{"compound": "CuZn7Ge7TaO24", "space_group": "P1", "method": "r2SCANh", "calculated band gap [eV]": 1.29}
{"compound": "Mg2InAl3Te4Se4", "space_group": "P2, monoclinic", "method": "r2SCAN+rVV10", "shear modulus [GPa]": 18, "Young's modulus [GPa]": 46}